{"formula": "NiPt₃Si₆V₂", "sg": "Fmm2", "xc": "r²SCAN", "mean distance from Pt to its 8 nearest neighbours [Å]": 2.497}